4H-SiC, pair made of an interstitial O atom and B replacing Si, 4H polytype, charge -1, on the Si site with 4 C at 1.89 to 1.90 Å, atom: B with 1 O at 1.43 Å and 3 C at 1.73 to 1.75 Å, part of the defect by PBEsol ΔSCF on r²SCAN geometries (remark: such values missed their lab check, which had only other elements) → B 1s XPS chemical shift vs. B on the Si site (q = -1) 0.25 eV
h-BN (P63/mmc), interstitial H next to interstitial H, at the measured lattice, charge 0, atom: B with 3 N at 1.45 Å, 2.3 Å from the defect by HSE06 ΔSCF on r²SCAN geometries (remark: such values missed their lab check, which had only other elements) → ΔBE(B 1s) vs. defect-free bulk 0.03 eV
beta-Si3N4 (P6_3/m), pair made of Ge replacing Si and B replacing Si, charge -1, atom: B with 4 N at 1.58 to 1.64 Å, part of the defect by HSE06 ΔSCF on r²SCAN geometries (remark: such values missed their lab check, which had only other elements) → B 1s XPS chemical shift vs. B on the Si site (q = -1) -0.03 eV
GaN, pair made of F replacing N and B replacing Ga, charge 0, atom: B with 1 F at 1.44 Å and 3 N at 1.61 Å, part of the defect by HSE06 ΔSCF on r²SCAN geometries (remark: such values missed their lab check, which had only other elements) → B 1s XPS chemical shift vs. B on the Ga site (q = 0) 0.33 eV
unpassivated silicon (100) in the p(2×2) tilted-dimer structure, B atom (bonded to 3 Cl, and to Si of the surface) of intact adsorbed BCl3, coverage 0.85 per nm² by r²SCAN ΔSCF on r²SCAN+rVV10 geometries (remark: not checked against measurements; at best metastable, as a reacted form is lower) → ΔBE(B 1s) vs. gas-phase BCl3 (reference B bonded to 3 Cl) -4.45 eV, initial-state contribution to the B 1s core-level shift relative to B bonded to 3 Cl in gas-phase BCl3 -1.89 eV, screening contribution to the B 1s binding energy shift with respect to B bound to 3 Cl atoms in gaseous BCl3 -2.56 eV
alpha-quartz SiO2, interstitial B atom, charge -1, atom: B with 1 O at 1.31 Å and 2 Si at 1.96 to 1.98 Å, part of the defect by r²SCAN ΔSCF (remark: such values missed their lab check, which had only other elements) → B 1s XPS chemical shift vs. B on the Si site (q = -1) -3.29 eV, B 1s initial-state CLS vs. B_Si (q = -1) -2.11 eV, final-state relaxation contribution to the B 1s BE shift (reference: B on the Si sublattice at charge -1) -1.18 eV
uncovered (111) face of rhodium, B atom (bonded to 3 Cl, and to Rh of the surface) of intact adsorbed BCl3, coverage 1.01 per nm² by RPBE ΔSCF on r²SCAN+rVV10 geometries (remark: not checked against measurements; at best metastable, as a reacted form is lower) → EB(B 1s) + Φ(adsorbate-free surface) − EB(B 1s of B bonded to 3 Cl in gas-phase BCl3) -3.81 eV
O-precovered Ru(0001) (0.25 ML, hcp sites, 2×2), B atom (in BCl2; bonded to 2 Cl, and to O of the surface) of reacted BCl3 (split into BCl2 (on O and Ru) and Cl (on Ru)), coverage 0.99 per nm² by RPBE ΔSCF on r²SCAN+rVV10 geometries (remark: not checked against measurements; other products may be lower) → EB(B 1s) + Φ(adsorbate-free surface) − EB(B 1s of B bonded to 3 Cl in gas-phase BCl3) -3.44 eV